{"compound": "Ni2CoMn", "space_group": "Pmmm", "system": "-2.4% uniaxial strain along [100]", "method": "MEAM (force field)", "volume per atom [Å³/atom]": 11.2}